DFT results

Crystal & Symmetry & Case & Functional & avg. 1NN radial relaxation around the defect (+ outward, − inward) [angstrom] & Maximum change in position of a host atom [angstrom] \\
\hline
Y$_8$Ge$_5$S & I$\bar{4}$, #82 & neutral Ge monovacancy (V$_\text{Ge}$) (site 1 of 2), cell size N$_{atoms}$ = 28 & DFT (r2SCAN) & -0.003 & 0.138 \\